Computed values

According to RPBE on r2SCAN+rVV10 geometries, (0001)-oriented wurtzite Al0.67Sc0.33N between shorted (111)-oriented aluminum electrodes (8 cation planes thick, ordered alloy with zigzag chains of the rarer cation, fcc Al strained to fit the film, abrupt single-domain model, with 1/3 N removed and 1/3 O added for each outermost cation at its top interface, at the top electrode) (remark: the same calculation in r2SCAN+rVV10 missed its lab check; an electrode reconstructed; includes any change in the interface's bonding) has a ΔΦ_B for electrons (P away from electrode − P toward electrode) of 0.39 eV.

According to PBEsol with a finer k-mesh on r2SCAN+rVV10 geometries, (0001)-oriented wurtzite AlN between shorted (110)-oriented copper electrodes (8-cation-plane slab, fcc Cu epitaxially strained to the slab, atomically abrupt contacts, no domain walls) (remark: the same calculation in r2SCAN+rVV10 missed its lab check; includes any change in the interface's bonding) has a ΔΦ_B for electrons (P away from electrode − P toward electrode) of 1.07 eV.

At the PBEsol with a finer k-mesh on r2SCAN+rVV10 geometries level, tetragonal-phase (P4mm) PbTiO3(001) with SrO-terminated SrRuO3(001) top and bottom contacts shorted together (17 cation planes with TiO2 outermost, ε_biaxial = -1%, SrRuO3 (Pm-3m perovskite) strained to the film's in-plane cell, sharp-interface monodomain model) (remark: the same calculation in r2SCAN+rVV10 missed its lab check; sensitive to spin; carriers spilled into the film in r2SCAN+rVV10, so barriers and fields reflect a pinned band edge, not the interface; includes any change in the interface's bonding) shows a ΔΦ_B for electrons (P away from electrode − P toward electrode) of 1.39 eV.

At the RPBE on r2SCAN+rVV10 geometries level, (0001)-oriented wurtzite Al0.67Sc0.33N between shorted (110)-oriented molybdenum electrodes (6-cation-plane alloy film, zigzag-chain minority-cation order, Mo (bcc) strained to match, abrupt contacts, single-domain state) (remark: the same calculation in r2SCAN+rVV10 missed its lab check; the film is so thin that its interfaces distort its middle; includes any change in the interface's bonding) shows a ΔΦ_B for electrons (P away from electrode − P toward electrode) of -0.48 eV.

According to TASK on r2SCAN+rVV10 geometries, a metal-ferroelectric-metal stack of (001)-oriented Pca2_1 Hf0.5Zr0.5O2 and Si-terminated CoSi2(001) at zero bias (8 cation planes thick, ordered alloy, fluorite-type CoSi2 strained to fit the film, abrupt single-domain model, polarization counted from cubic fluorite, with 1 O removed for each outermost cation at its top interface, at the top electrode) (remark: the same calculation in r2SCAN+rVV10 missed its lab check; the electrode is strained by up to 5.1%; includes any change in the interface's bonding) has a ΔΦ_B for electrons (P away from electrode − P toward electrode) of 1.47 eV.

At the r2SCAN+rVV10 level, tetragonal (P4mm) BaTiO3(001) sandwiched between short-circuited Pt(001) electrodes (13 cation planes thick, ending in TiO2, fcc Pt strained to fit the film, abrupt single-domain model) (remark: this method missed its lab check; carriers spilled into the film in r2SCAN+rVV10, so barriers and fields reflect a pinned band edge, not the interface; includes any change in the interface's bonding) shows a ΔΦ_B for electrons (P away from electrode − P toward electrode) of 0.54 eV, a switching-induced shift of the electron injection barrier, extrapolated to a thick film (P away from minus toward the electrode) of 0.91 eV and an effective screening length of 0.117 angstrom.

According to PBEsol on r2SCAN+rVV10 geometries, ferroelectric orthorhombic (Pca2_1) ZrO2(111) sandwiched between short-circuited Mo(111) electrodes (monodomain film of 6 cation layers, body-centered cubic molybdenum strained to match it, abrupt interfaces, cubic fluorite as the nonpolar reference) (remark: the same calculation in r2SCAN+rVV10 missed its lab check; the electrode is strained by up to 6.8%; includes any change in the interface's bonding) has a ΔΦ_B for electrons (P away from electrode − P toward electrode) of -0.28 eV.

At the r2SCAN+rVV10 level, the short-circuited TaN(111)/Pca2_1-Hf0.5Zr0.5O2(001)/TaN(111) heterostructure with each electrode terminated by its Ta plane (8-cation-layer ordered-alloy film, NaCl-type TaN coherently strained to it, single domain, atomically abrupt interfaces, cubic fluorite as the polarization reference) (remark: this method missed its lab check; an electrode reconstructed; includes any change in the interface's bonding) shows a ΔΦ_B for electrons (P away from electrode − P toward electrode) of -0.64 eV, a switching-induced shift of the electron injection barrier, extrapolated to a thick film (P away from minus toward the electrode) of -0.56 eV and an effective screening length of -0.045 angstrom.

According to PBEsol on r2SCAN+rVV10 geometries, (0001)-oriented wurtzite Al0.75Y0.25N between short-circuited nitrogen-terminated NbN(111) electrodes (monodomain ordered-alloy ferroelectric (zigzag minority-cation chains) 8 cation layers thick, B1 NbN constrained to its in-plane lattice, abrupt interfaces) (remark: the same calculation in r2SCAN+rVV10 missed its lab check; the electrode is strained by up to 7.4%; an electrode reconstructed; includes any change in the interface's bonding) has a ΔΦ_B for electrons (P away from electrode − P toward electrode) of 0.29 eV.

According to TASK on r2SCAN+rVV10 geometries, a shorted capacitor of wurtzite AlN (0001) between Al(001) electrodes (8 cation planes thick, fcc Al strained to fit the film, abrupt single-domain model) (remark: the same calculation in r2SCAN+rVV10 missed its lab check; an electrode reconstructed; includes any change in the interface's bonding) has a ΔΦ_B for electrons (P away from electrode − P toward electrode) of -0.10 eV.

According to spin-polarized r2SCAN+rVV10 on geometries relaxed without spin, (0001)-oriented wurtzite Al0.67Sc0.33N between shorted (111)-oriented platinum electrodes (8 cation planes thick, ordered alloy with zigzag chains of the rarer cation, fcc Pt strained to fit the film, abrupt single-domain model, with Al in place of all the outermost cations at its top interface, at the top electrode) (remark: the same calculation in r2SCAN+rVV10 missed its lab check; includes any change in the interface's bonding) has a ΔΦ_B for electrons (P away from electrode − P toward electrode) of 0.04 eV.

According to TASK on r2SCAN+rVV10 geometries, an MFM capacitor at V = 0 (film: Pca21 Hf0.5Zr0.5O2 (001), both electrodes: Mo (110)) (8-cation-layer monodomain film, cation-ordered, biaxially strained by +1%, sharp interfaces, bcc Mo electrodes strained to the film lattice, P referenced to cubic fluorite) (remark: the same calculation in r2SCAN+rVV10 missed its lab check; includes any change in the interface's bonding) has a ΔΦ_B for electrons (P away from electrode − P toward electrode) of 0.42 eV.

According to LDA on r2SCAN+rVV10 geometries, an MFM capacitor at V = 0 (film: Pca21 Hf0.5Zr0.5O2 (001), both electrodes: W (110)) (8 cation planes thick, ordered alloy, bcc W strained to fit the film, abrupt single-domain model, polarization counted from cubic fluorite, with 1/2 O removed and 1/2 N added for each outermost cation at its top interface, at the top electrode) (remark: the same calculation in r2SCAN+rVV10 missed its lab check; includes any change in the interface's bonding) has a ΔΦ_B for electrons (P away from electrode − P toward electrode) of 0.41 eV.

According to LDA on r2SCAN+rVV10 geometries, the short-circuited TiN(111)/Pca2_1-HfO2(001)/TiN(111) heterostructure with each electrode terminated by its Ti plane (monodomain film of 8 cation layers, rocksalt TiN electrodes strained to the film lattice, sharp interfaces, P relative to cubic fluorite) (remark: the same calculation in r2SCAN+rVV10 missed its lab check; includes any change in the interface's bonding) has a ΔΦ_B for electrons (P away from electrode − P toward electrode) of -0.01 eV.

According to PBEsol with a finer k-mesh on r2SCAN+rVV10 geometries, a short-circuited capacitor of tetragonal P4mm BaTiO3(001) with Co-terminated CoAl(001) electrodes (t_FE = 17 cation layers, BaO-terminated, CoAl (CsCl type) strained to the FE lattice, sharp interfaces, single domain) (remark: the same calculation in r2SCAN+rVV10 missed its lab check; sensitive to spin; carriers spilled into the film in r2SCAN+rVV10, so barriers and fields reflect a pinned band edge, not the interface; includes any change in the interface's bonding) has a ΔΦ_B for electrons (P away from electrode − P toward electrode) of 0.57 eV.

According to LDA on r2SCAN+rVV10 geometries, a shorted capacitor of polar (Pca21) Hf0.5Zr0.5O2 (001) between Ti-ended TiN(111) electrodes (8 cation planes thick, ordered alloy, rock-salt TiN strained to fit the film, abrupt single-domain model, polarization counted from cubic fluorite, with 1/6 O removed for each outermost cation at its top interface, at the top electrode) (remark: the same calculation in r2SCAN+rVV10 missed its lab check; a band edge is near the Fermi level in r2SCAN+rVV10, so carriers may spill into the film; includes any change in the interface's bonding) has a ΔΦ_B for electrons (P away from electrode − P toward electrode) of 0.38 eV.